Calculated properties

Task: estimate the r²SCAN result for KSm3Ni2Cu6Si6As2 (space group P-4m2).
Answer: formation energy -0.60 eV per atom